Simulation summary

- gaseous SeH(OMe), name: hydrido(methoxo)selenium: binary-encounter-Bethe (BEB) theory on G0W0 levels//ωB97X-D3(BJ) (remark: this method missed its lab check) total electron ionization (EI) cross-section maximum 9.38 Å²
- gaseous TeCl3, name: tellurium trichloride: binary-encounter-Bethe (BEB) theory on G0W0 levels//ωB97X-D3(BJ) (remark: this method missed its lab check) total electron ionization (EI) cross-section maximum 15.4 Å²
- gaseous GaCl2(Me-amd), name: dichloro(N,N'-dimethylacetamidinato)gallium: binary-encounter-Bethe (BEB) theory on Hartree-Fock orbitals with an ωB97M-V threshold (remark: this method missed its lab check) total electron ionization (EI) cross-section maximum 21.8 Å²
- gaseous Al(CH2Ph)Cl2, name: (benzyl)dichloroaluminium: binary-encounter-Bethe (BEB) theory on Hartree-Fock orbitals with an ωB97M-V threshold (remark: this method missed its lab check) total electron ionization (EI) cross-section maximum 23.2 Å²
- gaseous PbO, name: lead monoxide: binary-encounter-Bethe (BEB) theory on Hartree-Fock orbitals with an ωB97M-V threshold (remark: this method missed its lab check; its ionization threshold is unsure; too low, as an outer core shell is left out) total electron ionization (EI) cross-section maximum 6.27 Å²
- gaseous CoCl2(tmeda), name: dichloro(tetramethylethylenediamine)cobalt: binary-encounter-Bethe (BEB) theory on G0W0 levels//ωB97X-D3(BJ) (remark: not checked against measurements) total electron ionization (EI) cross-section maximum 31.8 Å², E(σ_max) for electron-impact ionization 79 eV
- gaseous CH3CO, name: acetyl radical: binary-encounter-Bethe (BEB) theory on G0W0 levels//ωB97X-D3(BJ) (remark: this method missed its lab check) total electron ionization (EI) cross-section maximum 6.19 Å²
- gaseous GeMe(OMe)2, name: dimethoxo(methyl)germanium: binary-encounter-Bethe (BEB) theory on G0W0 levels//ωB97X-D3(BJ) (remark: this method missed its lab check) total electron ionization (EI) cross-section maximum 16.4 Å²
- gaseous PH2Et, name: ethylphosphine: binary-encounter-Bethe (BEB) theory on G0W0 levels//ωB97X-D3(BJ) (remark: this method missed its lab check) total electron ionization (EI) cross-section maximum 10.7 Å²
- gaseous InCl3(OH2), name: aquatrichloroindium: binary-encounter-Bethe (BEB) theory on Hartree-Fock orbitals with an ωB97M-V threshold (remark: this method missed its lab check) total electron ionization (EI) cross-section maximum 15.0 Å²
- gaseous ClO3F, name: fluorotrioxochlorine: binary-encounter-Bethe (BEB) theory on G0W0 levels//ωB97X-D3(BJ) (remark: this method missed its lab check) total electron ionization (EI) cross-section maximum 7.56 Å²
- gaseous Ga(O)Me, name: methyloxogallium: binary-encounter-Bethe (BEB) theory on G0W0 levels//ωB97X-D3(BJ) (remark: this method missed its lab check) total electron ionization (EI) cross-section maximum 8.12 Å²
- gaseous WO2(NH2), name: amidodioxotungsten: binary-encounter-Bethe (BEB) theory on G0W0 levels//ωB97X-D3(BJ) (remark: not checked against measurements) total electron ionization (EI) cross-section maximum 10.6 Å², E(σ_max) for electron-impact ionization 84 eV
- gaseous BMe3(thf), name: trimethyl(tetrahydrofuran)boron: binary-encounter-Bethe (BEB) theory on G0W0 levels//ωB97X-D3(BJ) (remark: this method missed its lab check) total electron ionization (EI) cross-section maximum 24.9 Å²
- gaseous LaBr3, name: lanthanum tribromide: binary-encounter-Bethe (BEB) theory on G0W0 levels//ωB97X-D3(BJ) (remark: not checked against measurements) total electron ionization (EI) cross-section maximum 18.7 Å², E(σ_max) for electron-impact ionization 60 eV
- gaseous SbH2(NiPr2), name: (diisopropylamido)dihydridoantimony: binary-encounter-Bethe (BEB) theory on G0W0 levels//ωB97X-D3(BJ) (remark: this method missed its lab check) total electron ionization (EI) cross-section maximum 25.9 Å²
- gaseous BCl(NH2)2, name: diaminochloroborane: binary-encounter-Bethe (BEB) theory on Hartree-Fock orbitals with an ωB97M-V threshold (remark: this method missed its lab check) total electron ionization (EI) cross-section maximum 9.81 Å²
- gaseous PtH2, name: platinum dihydride: binary-encounter-Bethe (BEB) theory on G0W0 levels//ωB97X-D3(BJ) (remark: not checked against measurements) total electron ionization (EI) cross-section maximum 8.51 Å², E(σ_max) for electron-impact ionization 69 eV
- gaseous SnClBr2, name: dibromochlorotin: binary-encounter-Bethe (BEB) theory on Hartree-Fock orbitals with an ωB97M-V threshold (remark: this method missed its lab check) total electron ionization (EI) cross-section maximum 14.2 Å²
- gaseous BaO, name: barium monoxide: binary-encounter-Bethe (BEB) theory on Hartree-Fock orbitals with an ωB97M-V threshold (remark: this method missed its lab check; too low, as an outer core shell is left out) total electron ionization (EI) cross-section maximum 8.55 Å²
- gaseous MnCp(CO)2(OH2), name: aquadicarbonyl(cyclopentadienyl)manganese: binary-encounter-Bethe (BEB) theory on Hartree-Fock orbitals with an ωB97M-V threshold (remark: not checked against measurements) total electron ionization (EI) cross-section maximum 21.8 Å², E(σ_max) for electron-impact ionization 88 eV
- gaseous V(SMe)4, name: tetrakis(methanethiolato)vanadium: binary-encounter-Bethe (BEB) theory on Hartree-Fock orbitals with an ωB97M-V threshold (remark: not checked against measurements; its ionization threshold is unsure) total electron ionization (EI) cross-section maximum 29.3 Å², E(σ_max) for electron-impact ionization 68 eV
- gaseous SnCl2(AsH3), name: (arsine)dichlorotin: binary-encounter-Bethe (BEB) theory on Hartree-Fock orbitals with an ωB97M-V threshold (remark: this method missed its lab check) total electron ionization (EI) cross-section maximum 15.4 Å²
- gaseous InMe(NH3), name: ammine(methyl)indium: binary-encounter-Bethe (BEB) theory on G0W0 levels//ωB97X-D3(BJ) (remark: this method missed its lab check) total electron ionization (EI) cross-section maximum 12.2 Å²